First-principles data

Formula  System  Functional  Remark  Valence band offset (VBM of Si0.5Ge0.5 less that of Si) [eV]
stack of pseudomorphic Si0.5Ge0.5 on Si(001)  interface (2)  HISS  the same calculation in HSE06 missed its lab check  0.55